HSE06 on r²SCAN+rVV10 geometries run on (In, Ta) co-doped anatase TiO2 (1 In_Ti + 1 Ta_Ti in 8 f.u.), lowest arrangement found, stress-free (remark: the same calculation in r2SCAN+rVV10 missed its lab check; these methods wrongly put other TiO2 phases below rutile) finished: relative energy (rutile = 0) = -66.6 meV per formula unit
r²SCAN+rVV10 run on Ca-doped anatase TiO2 with 1 Ca substituting for Ti and 1 oxygen vacancy per 16 formula units, lowest arrangement found, stress-free (remark: this method missed its lab check; the rutile cell can't hold a distortion that may lower it; these methods wrongly put other TiO2 phases below rutile) finished: relative energy (rutile = 0) = -31.8 meV per formula unit
r²SCAN+rVV10 run on Ti-site co-substituted α-PbO2-type TiO2 (1 Mg + 2 Ta, 16-f.u. cell), lowest arrangement found, stress-free (remark: this method missed its lab check; the rutile cell can't hold a distortion that may lower it; these methods wrongly put other TiO2 phases below rutile; the α-PbO2-type cell's phonons weren't tested) finished: relative energy (rutile = 0) = -23.9 meV per formula unit
LDA run on α-PbO2-type (TiO2)_8 cell with 1 Ti → Hf, stress-free (remark: the same calculation in r2SCAN+rVV10 missed its lab check; these methods wrongly put other TiO2 phases below rutile; the α-PbO2-type cell's phonons weren't tested) finished: relative energy (rutile = 0) = -44.2 meV per formula unit
HSE06 on r²SCAN+rVV10 geometries run on anatase TiO2 with 1 Y for Ti and 1 Ta for Ti in 8 formula units, lowest arrangement found, stress-free (remark: the same calculation in r2SCAN+rVV10 missed its lab check; these methods wrongly put other TiO2 phases below rutile) finished: relative energy (rutile = 0) = -100.0 meV per formula unit
LDA run on α-PbO2-type (TiO2)_8 cell with 4 Ti → Ge, one quasi-random cell, stress-free (remark: the same calculation in r2SCAN+rVV10 missed its lab check; these methods wrongly put other TiO2 phases below rutile; the α-PbO2-type cell's phonons weren't tested) finished: relative energy (rutile = 0) = 0.2 meV per formula unit
PBEsol run on Ge-substituted anatase TiO2 (5 Ge on Ti sites per 8 formula units), one quasi-random cell, stress-free (remark: the same calculation in r2SCAN+rVV10 missed its lab check; these methods wrongly put other TiO2 phases below rutile) finished: relative energy (rutile = 0) = 87.2 meV per formula unit
HSE06 on r²SCAN+rVV10 geometries run on brookite cell of 8 TiO2 units with tellurium on 1 of its titanium sites, stress-free (remark: the same calculation in r2SCAN+rVV10 missed its lab check; these methods wrongly put other TiO2 phases below rutile; the brookite cell's phonons weren't tested) finished: relative energy (rutile = 0) = -51.9 meV per formula unit
LDA run on brookite cell of 8 TiO2 units with tin on 4 of its titanium sites, one quasi-random cell, stress-free (remark: the same calculation in r2SCAN+rVV10 missed its lab check; these methods wrongly put other TiO2 phases below rutile; the brookite cell's phonons weren't tested) finished: relative energy (rutile = 0) = 65.3 meV per formula unit
LDA run on Ti-site co-substituted α-PbO2-type TiO2 (4 Mg + 8 Ta, 12-f.u. cell), lowest arrangement found, stress-free (remark: the same calculation in r2SCAN+rVV10 missed its lab check; these methods wrongly put other TiO2 phases below rutile; the α-PbO2-type cell's phonons weren't tested) finished: relative energy (rutile = 0) = 29.9 meV per formula unit
PBEsol run on Si-substituted anatase TiO2 (2 Si on Ti sites per 8 formula units), one quasi-random cell, stress-free (remark: the same calculation in r2SCAN+rVV10 missed its lab check; these methods wrongly put other TiO2 phases below rutile) finished: relative energy (rutile = 0) = -37.4 meV per formula unit
LDA run on anatase cell of 16 TiO2 units in which yttrium replaces 1 of the titanium atoms and fluorine replaces 1 of the oxygen atoms, lowest arrangement found, stress-free (remark: the same calculation in r2SCAN+rVV10 missed its lab check; the rutile cell can't hold a distortion that may lower it; these methods wrongly put other TiO2 phases below rutile) finished: relative energy (rutile = 0) = -32.3 meV per formula unit